Within RPBE, diffusion of F along the boundary of a Σ7 (321)[-111] symmetric tilt bicrystal of fcc Ir (remark: the same calculation in r2SCAN missed its lab check) is found to have a F_Ir–V_Ir pair migration barrier along [-111] of 1.85 eV, a F_Ir–V_Ir pair migration barrier along [1-45] of 1.85 eV, an interstitial F E_m ∥ [-111] of 0.53 eV and an interstitial F E_m ∥ [1-45] of 1.36 eV.
A ruthenium-for-titanium substitution in rutile (TiO2) (charge +3, spin 1/2, about Cs symmetry, nucleus: Ti with 6 O at 1.88 to 2.14 Å, 3.68 Å from the atom with the most spin, mean of 4 alike) was studied in HSE06 hybrid DFT, where its integrated spin magnetization in the atom's Voronoi volume equals 0.003 electrons, its p contribution to the site's PAW-sphere spin magnetisation equals 0.001 electrons and its d-orbital spin population in the atom's PAW sphere equals 0.002 electrons.
An In atom (bonded to 4 O and 1 H; to 5 O without the defect; 1.99 Å from the defect) at an O vacancy holding one H (charge +1; as H on metal; the missing O was bonded to 2 In and 2 Zn; nearest metals Zn at 1.9 Å, In at 2.1 Å, In at 2.2 Å, Zn at 2.3 Å and Zn at 3.0 Å) in non-crystalline In-Zn oxide of metal composition In:Zn = 1:1 was studied in HSE06 on r2SCAN geometries (remark: such values missed their lab check, which had only other elements; a learned potential made the glass), where its ¹¹⁵In NMR quadrupolar coupling parameter C_Q equals -164 MHz.
V_O + 2 F near the a-ZrO2/a-Al2O3 interface (0.1 Å into the a-Al2O3 from interface 1) was studied in r2SCAN meta-GGA (remark: one site in one model; one charge is only metastable; the glass itself may hold the carrier; a nearby site is lower; a lower state of another sort isn't counted; includes a wider rearrangement of the stack; involves a charge at which the stack's own anions bond to each other; its depth differs with its charge; the same calculation in HSE06 missed its lab check), where its (+2/+1) charge transition level above the VBM of amorphous ZrO2 equals -0.01 eV.
Within r2SCAN+rVV10, the etch step CCl4(g) → CCl3 (near the surface, with no covalent bond to it) + Cl (on 1 Ga) (CCl4 breaking its C-Cl bond) on clean (110) surface of GaP (cell area 1.25 nm²) is found to have a change in zero-point energy from the adsorbed state to the transition state of -0.02 eV, a ZPE(TS) − ZPE(separated reactants) of -0.01 eV, a ΔZPE of adsorption before reaction of 0.01 eV and a reaction ZPE change, ΔZPE_rxn (product minus separated reactants) of -0.01 eV.
Within r2SCAN on r2SCAN+rVV10 geometries, a surface Mg atom (bonded to 3 O, and to F of the adsorbate; 0.6 Å above the adsorbate-free surface's top heavy atom) beside reacted XeF2 (split into Xe (with no bond to the surface) and 2 × F (on Mg)) on bare MgO(100) (coverage 0.71 per nm²) (remark: other products may be lower) is found to have a Mg Bader charge (ground state) of 1.69 e and a net Bader charge of the core-ionized magnesium atom, core-hole charge included of 2.27 e.
A ruthenium-for-silicon substitution in NbSi2 (space group P6222) (Δμ_i ≤ 0 and vacancy E_f ≥ 0 as the only bounds on the rich limits, no limits from other compounds) was studied in PBEsol on r2SCAN geometries (remark: not checked against measurements), where its dissolution energy of Ru from bulk Ru (Nb-rich) equals 1.07 eV and its dissolution energy of Ru from bulk Ru (Si-rich) equals 2.06 eV.
Within r2SCAN+rVV10, 2H-MoTe2 (P63/mmc) with Br on 1% of the Te sites (2.6×10²⁰ cm⁻³) (bulk layered crystal, periodic array of neutral dopants, at the undoped r2SCAN+rVV10 lattice, a competing form, site symmetry 3m) (remark: not checked against measurements) is found to have an energy relative to the preferred form with site symmetry m of 0.04 eV, an average distance from Br to its nearest neighbors of 2.621 Å and a displacement of the Br atom from its ideal lattice site of 0.13 Å.
Ti_i diffusion in cubic Y2O3 (path: the lowest for long-range travel, charge +2) was studied in r2SCAN meta-GGA (remark: the supercell may bias an open shell's anisotropy; not checked against measurements), where its minimum eigenvalue of ΔP_ij = P_ij(saddle) − ⟨P_ij(ground state)⟩, averaged over orientations, P being the elastic dipole tensor (positive for expansion) equals -5.5 eV, its middle principal value of the elastic dipole difference between the transition state and the orientational average of the ground state, positive for expansion equals 5.8 eV and its ΔP_max, largest principal elastic dipole of the transition state after subtracting the orientation-averaged ground-state dipole (positive for dilatation of the crystal) equals 10.2 eV.
Within optB88-vdW//rev-vdW-DF2, adsorbed MoCl3 on the Si-terminated (110) surface of Mo3Si at a preadsorbed Si coverage of 17.7 atoms nm⁻² (A = 1.35 nm²) (remark: the same calculation in rev-vdW-DF2 missed its lab check on clean surfaces; the surface itself rearranges; an adsorbed state may be short-lived; the search may have missed a lower arrangement of the layer) is found to have an E_ad (negative = bound) of -3.67 eV and an adsorption energy penalty vs. the clean surface (positive = weaker binding) of 0.42 eV.
The reaction O-Zr(NMe2)3* + OH → O-Zr(NMe2)2(NMeCH2)* + H2O (hydrogen abstraction by a radical; following O-H* + Zr(NMe2)4 → O-Zr(NMe2)3* + HNMe2; the grafted Zr is bonded to one O and one OH of the surface) on α-cristobalite SiO2(101) with 4.9 single silanols per nm² (1.63 nm² cell) was studied in RPBE//r2SCAN+rVV10 (remark: not checked against measurements; the starting surface has a lower form), where its reaction energy ΔE, separated reactants → separated products equals -1.44 eV, its energy change from separated reactants to products still adsorbed on the surface equals -1.49 eV and its energy required to desorb the gaseous product equals 0.05 eV.
the aqueous equilibrium [WO4]²⁻ + C3H6O3 ⇌ [WO3(C3H4O3)]²⁻ + H2O (ligand, in any protonation state: L-lactate) was studied in PBE0-D3(BJ)/SMD//B3LYP-D4 with 12 explicit outer waters (remark: not checked against measurements, and ωB97M-V/SMD's mean absolute error on binding constants is 2.5 log units), where its decadic logarithm of K_eq at 25 °C equals 3.7.
a free-standing Hf0.5Zr0.5O2 slab (parent phase: monoclinic P21/c, orientation: (001), cation layers: 6) (alternating Hf and Zr planes, 1 × (2 N substituted for 3 O) per 27 Å² cell on each surface) was studied in r2SCAN+rVV10 (remark: not checked against measurements), where its interlayer relaxation between cation layers 1 and 2 relative to the bulk (numbered from the surface with the higher vacuum level) equals -7.0 %, its interlayer relaxation between cation layers 2 and 3 relative to the bulk (numbered from the surface with the higher vacuum level) equals 0.2 % and its interlayer relaxation between cation layers 4 and 5 relative to the bulk (numbered from the surface with the higher vacuum level) equals 0.4 %.
H at an interstitial site in amorphous In-Sn-Zn oxide (In:Sn:Zn = 1:1:1 at. ratio) (simulation cell of 150 atoms, sample ID 3, Fermi level at the conduction band bottom, energies vs. ½H2) was studied in HISS (remark: a learned potential made the glass; not checked against measurements; includes a lasting rearrangement of the glass), where its minimum formation energy across sites in the -1 charge state (O–H configuration with two electrons trapped nearby) equals -0.97 eV.
A carbon-for-aluminum substitution complexed with a lanthanum-for-aluminum substitution in alpha-Al2O3 (charge +2, spin 1/2, about C1 symmetry, nucleus: O with 3 Al at 1.79 to 1.98 Å, 2.08 Å from the atom with the most spin) was studied in HSE06 hybrid DFT, where its isotropic hyperfine interaction with the oxygen-17 nucleus equals -89.2 MHz, its axial component of the ¹⁷O hyperfine tensor, (A∥ − A_iso)/2 equals -60.2 MHz, its integrated spin magnetization in the atom's Voronoi volume equals 0.364 electrons, its s contribution to the site's PAW-sphere spin magnetisation equals 0.013 electrons and its p contribution to the site's PAW-sphere spin magnetisation equals 0.313 electrons.
Within harmonic transition-state theory on optB88-vdW//rev-vdW-DF2, Al(N(CH3)2)(Cp)* decomposition to Al(Cp)* and N(CH3)2* on IrAl(110) (Al/Ir-terminated) (remark: the same calculation in rev-vdW-DF2 missed its lab check on barriers; an adsorbate's ring lies on the surface, and has nearly left its metal; the barrier may be far too high, as the path may not begin at the reactant's lowest pose) is found to have a log10(k_f/s⁻¹) at 200 °C of 3.3, a log10(k_f/s⁻¹) at 300 °C of 5.1 and a log10(k_f/s⁻¹) at 400 °C of 6.4.
The etch step (*Ge)GeBr3 + Br2(g) → *GeBr + GeBr4(g) (Br2 breaking the last Ge-Ge back bond) on Ge(111) with a monolayer of H (one on each outermost Ge atom) (in-plane cell area of 1.25 nm²) was studied in r2SCAN+rVV10, where its equilibrium length of the product's new Ge-Br bond equals 2.35 Å.
A Cl atom (bonded to 4 Ta of the surface) of reacted MoCl5 (split into Mo (on Ta) and 5 × Cl (on Ta)) on Ta(110) (clean surface) (adsorbate coverage of 0.81 per nm²) was studied in PBEsol ΔSCF on r2SCAN+rVV10 geometries (remark: not checked against measurements; other products may be lower), where its ΔBE(Cl 2p3/2) vs. Cl bonded to H in HCl(g) (adsorbate-free surface work function Φ added) equals -2.63 eV.
Within PBE0-D3(BJ)/SMD//B3LYP-D4, the aqueous cleavage of the Si-Si bond of SiH2-Si on an edge of a ten-atom silicon cage capped with H, as on a (100) face (a cluster model of silicon), by HF with H3O⁺ (3 extra explicit H2O, [preassociated etchant] = 1 M, direct route, no adduct) (remark: this method missed its lab check) is found to have a Gibbs free energy barrier at 25 °C (largest rise from the reactants or any preceding minimum) of 135.4 kJ/mol and a log10 of the per-bond transition state theory rate in s⁻¹ at 25 °C with 1 M preformed etchant complex of -10.9.
interstitial oxygen close to the interface of SiO2 with the (11-20) face of 4H-SiC (distance to interface 2 = 1.0 Å, in a-SiO2, CN(Si) = 2 at q = +2, CN(Si) = 2 at q = -2) was studied in r2SCAN meta-GGA (remark: one site in one model; includes a wider rearrangement of the stack; the defect moves or rebonds away from this site; its depth differs with its charge; the same calculation in HSE06 missed its lab check), where its Hubbard U of the defect level, U_eff, with q = +1 as the middle charge state equals 0.56 eV.
subsurface interstitial Cl under the Cu(100) surface (1.7 Cl atoms/nm², most stable site 2.15 to 4.3 Å deep) was studied in rev-vdW-DF2 (remark: metastable, as a structure with a displaced host atom lies over 1 eV lower), where its height of Cl relative to the top atomic plane of the clean surface equals -3.87 Å, its minimum Cl–Cu interatomic distance equals 2.11 Å and its Bader charge on Cl equals -0.59 e.
Within HSE06-D3(BJ)//r2SCAN+rVV10 with a ωB97M-V cluster correction, the etch step (*Si)GeH2(OH) + HF(g) + H2O(g) → *SiH + GeH2F(OH)(g) + H2O(g) (HF breaking the last Ge-Si back bond, with H2O as the proton's relay) on Si(111) with a monolayer of H (one on each outermost Si atom) (in-plane cell area of 1.15 nm²) (remark: r2SCAN+rVV10 missed its lab check on barriers; a higher saddle may lie on the way; a lower path may exist; the reference surface relaxed to a lower form; the saddle covers only part of the step) is found to have an E_act (adsorbed reactants → TS) of 1.91 eV, a saddle-point energy relative to the separated-reactant asymptote of 1.01 eV and a backward barrier from the surface-bound products of 1.75 eV.
Within HSE06 hybrid DFT, an yttrium-for-germanium substitution in rutile GeO2 (space group P42/mnm) (charge +1, spin 1, about C2v symmetry, nucleus: O with 2 Ge at 1.94 to 1.98 Å and 1 Y at 2.32 Å, with the most spin, mean of 2 alike) is found to have an isotropic hyperfine interaction with the oxygen-17 nucleus of -26.7 MHz, an axial component of the ¹⁷O hyperfine tensor, (A∥ − A_iso)/2 of -62.5 MHz, a C_Q(¹⁷O) of -12.3 MHz, a nuclear quadrupole coupling asymmetry η of 0.69, an integrated spin magnetization in the atom's Voronoi volume of 0.823 electrons and a s contribution to the site's PAW-sphere spin magnetisation of 0.013 electrons.
An O atom (neighbours Ga at 1.85 Å (which has 4 O), Zn at 1.93 Å (4 O), Zn at 1.96 Å (4 O); 3.1 Å from the defect) at an O vacancy (charge 0; the missing O was bonded to 4 Zn; nearest metals Zn at 1.6 Å, Zn at 1.7 Å, Zn at 1.9 Å, Zn at 2.4 Å and Zn at 3.1 Å) in non-crystalline Ga-Zn oxide of metal composition Ga:Zn = 1:5 (broadened by 1 eV, energy scale aligned to the experimental peak of ZnO) was studied in r2SCAN with half a core hole (remark: not checked against measurements; a learned potential made the glass), where its peak absorption cross section at the oxygen K edge (1st peak out of 3) equals 1.06 Mb, its peak absorption cross section at the oxygen K edge (2nd peak out of 3) equals 1.25 Mb and its O K-edge XAS peak height (absolute cross section, 3rd of 3 peaks) equals 0.48 Mb.